* tetragonal Cu<sub>2</sub>SiSe<sub>4</sub> (I-42m), substitutional bromine impurity at the selenium site, sublattice concentration 1/20: HISS density of states N(E) averaged over approximately E<sub>F</sub> ± 0.4 eV 0.561 states/eV per atom
* triclinic hafnium zirconium molybdenum carbide HfZr<sub>2</sub>MoC<sub>4</sub> (P-1), substitutional germanium impurity at the carbon site (next to 2 Hf, 1 Mo and 3 Zr), sublattice concentration 1/16: r2SCAN+SOC density of states N(E) averaged over approximately E<sub>F</sub> ± 0.4 eV 0.328 states/eV per atom
* MgVN2 (R-3m), (11-20) surface, 5.8 Å film: r²SCAN net magnetization 0.25 μ_B/atom
* tetragonal ordered Si<sub>0.5</sub>Ge<sub>0.5</sub> (P4<sub>1</sub>22), substitutional phosphorus impurity at the silicon site, sublattice concentration 1/32: TM (remark: doubtful: it includes the strain energy of another functional's geometry) energy of substitution 0.33 eV
* (10-10)-oriented trigonal Cs<sub>3</sub>F<sub>2</sub>Cl surface (P-3m1), 11.4 Å slab: PBEsol+D3(BJ) (remark: doubtful: it includes the strain energy of another functional's geometry) surface energy 0.47 J/m2
* (100)-oriented tetragonal Ca-Mg-Pt-Al compound CaMgPt<sub>2</sub>Al surface (I-4m2), 10.2 Å slab: GGA-PBEsol surface energy 1.16 J/m2
* (100)-oriented tetragonal Sc-Cu-Ga compound Sc<sub>2</sub>CuGa<sub>2</sub> surface (P4/mbm), 12.9 Å slab: HSE12s density of states N(E) averaged over approximately E<sub>F</sub> ± 0.2 eV 0.556 states/eV per atom
* (100)-oriented monoclinic lanthanum yttrium arsenide LaY<sub>4</sub>As<sub>5</sub> surface (C2/m), 11.9 Å slab: MACE-MPA-0 (machine-learned potential) surface energy 1.51 J/m2